With HSE, we obtain for the As–P complex (As$_{N}$–P$_{N}$) in gallium nitride (charge +1, spin 1/2, about C1 symmetry, nucleus: Ga with 3 N at 1.92 to 1.93 Å and 1 As at 2.29 Å, 2.29 Å from the atom with the most spin, the lower in isotropic coupling's size of 2 such) (remark: the isotropic part lacks core polarization) an isotropic ⁶⁹Ga hyperfine coupling a of -30.1 MHz and an axial ⁶⁹Ga hyperfine coupling b (A∥ = a + 2b) of -1.27 MHz.